Computed values

AlH(CH3) adsorbed on Al-terminated Al3Ti(110) precovered with 6.4 I per nm², 1.4 nm² cell; rev-vdW-DF2 (remark: a pose with a barely broken bond is lower; an adsorbed state may be short-lived; the layer has a lower arrangement that the search missed); shortest bond from adsorbate H to surface Al: 1.82 Å; Al-C bond length within the adsorbate: 1.95 Å; C-H bond length within the adsorbate: 1.10 Å; Al-H bond length within the adsorbate: 1.65 Å
hydroxyl-covered monoclinic ZrO2(-111) with a bridging OH density of 4.5 × 10¹⁴ cm⁻², Cl atom (bonded to Al, and to Zr of the surface; accepting an H bond from O) of intact adsorbed AlCl3, at a coverage of 0.75/nm²; r2SCAN ΔSCF on r2SCAN+rVV10 geometries (remark: not checked against measurements; a bond of the surface opens); core-level Cl 2p3/2 binding-energy shift (relative to Cl bonded to Al in gaseous AlCl3): -2.56 eV; initial-state part of the Cl 2p3/2 shift (relative to Cl bonded to Al in gaseous AlCl3): -0.93 eV; final-state (screening) part of the Cl 2p3/2 shift (relative to Cl bonded to Al in gaseous AlCl3): -1.63 eV
amorphous In-Ga-Zn-O (In:Ga:Zn = 2:3:1), O atom (bonded to 1 In and 2 Ga; 3.24 Å from the defect) at interstitial H (charge +1; as a hydroxyl; nearest metals Ga at 2.5 Å, Zn at 2.6 Å, Zn at 2.8 Å, In at 2.9 Å and In at 2.9 Å); r2SCAN (remark: such values missed their lab check; a learned potential made the glass); quadrupole coupling C_Q of ¹⁷O: 5.88 MHz; field-gradient asymmetry η: 0.18
hydroxylated α-Al2O3(0001) surface with 15.3 bridging OH groups per nm², Mg atom (bonded to 3 O of the surface) of the adsorbed product of the step O-H* + O-Mg(C5H5)* → (O)2Mg* + CpH (earlier: MgCp2 binds at O-H and loses Cp as CpH), at a coverage of 0.73/nm²; PBEsol ΔSCF on r2SCAN+rVV10 geometries (remark: its lab check passed, but had no case like this; its calibration, in a metal, may not carry over; the product may have lower forms); core-level Mg 2p3/2 binding energy (from the vacuum level of the adsorbate-free surface, calibrated to one measured line): 53.84 eV
NbSi2 (niobium disilicide) (space group P6_222), Si-site Al; r2SCAN (remark: not checked against measurements); solution energy (against bulk Al and bulk Si): 0.16 eV
reaction Ru(cymene)(tmm)* + O* → Ru(tmm)* + cyclo[C(CH(CH3)2)CH(O)CHC(CH3)CHCH]* on Ru(0001) precovered with 7.5 O per nm², 1.59 nm² cell, cymene: p-cymene, tmm: trimethylenemethane; rev-vdW-DF2 (remark: this method missed its lab check on clean surfaces' barriers; only an estimate, as no saddle converged); activation barrier from the separately adsorbed reactants: 2.64 eV
a (110) superlattice of rock-salt MgO and ZnO, 2 and 2 cation planes in turn, stress-free, space group Pmmn, pseudocubic axes a ≤ b; LDA (remark: the same calculation in r2SCAN+rVV10 missed its lab check); soft-mode frequency along a: 165 cm-1; soft-mode frequency along b: 165 cm-1; soft-mode frequency along c: 214 cm-1; soft-mode share of the ionic permittivity along a: 0.25; soft-mode share of the ionic permittivity along b: 0.25; soft-mode share of the ionic permittivity along c: 0.22
a Ge vacancy near the interface of SiO2 on Ge(001), 0.8 Å into the Ge from interface 1, at a site bonded to 2 Ge + 2 O; TASK (remark: one site in one model; shallow levels aren't counted; the defect moves or rebonds away from this site; includes a wider rearrangement of the stack; the carrier is trapped on other atoms nearby); stable charge with the Fermi level at the VBM of Ge: 0.00 e; stable charge with the Fermi level at the CBM of Ge: -3 e